DFT results

| Crystal | Symmetry | System | Functional | Remark | Result |
|---|---|---|---|---|---|
| beta-Si₃N₄ | - | titanium substitutional on silicon adjacent to a silicon-on-nitrogen antisite defect, charge +2, Cs symmetry, local vibrational mode: the highest of 2, mainly a stretch of N-Si | HSE06 at r2SCAN's lattice | the ground state's spin is unsure; may lie within the host's longitudinal optical band | harmonic wavenumber 1143 cm-1 |
| α-cristobalite SiO₂(101) with a single-silanol density of 4.9 nm⁻² | - | band of the rock of CH3 bonded to Hf (the lower in wavenumber of 2 such; one mode per cell) at the reacting site after the step O-H* + Hf(MeCp)2Me(OMe) → O-Hf(MeCp)2Me* + MeOH, 1.6 nm² cell | r2SCAN+rVV10 | such values missed their lab check in r2SCAN+rVV10; the product may have lower forms | harmonic wavenumber 598 cm-1; harmonic wavenumber with D in place of H 456 cm-1 |
| wurtzite GaN | P63mc | As on N's site next to B on Ga's site, charge 0, Cs symmetry, local vibrational mode: the 5th highest of 5, mostly of atoms other than the defect's B, in a phonon gap | r2SCAN | its lab check passed, but had no case like this | harmonic wavenumber 354 cm-1 |
| otherwise hydrogen-covered silicon (110) face | - | band of the bend of SiH bonded to three Si (the lower in wavenumber of 2 such; one mode per cell) at the reacting site after the step Si2H6(g) → SiH3* + SiH3* (at two bonded surface atoms (bare Si and bare Ge)), 1.3 nm² cell | PBEsol | the product may have lower forms | harmonic wavenumber 575 cm-1 |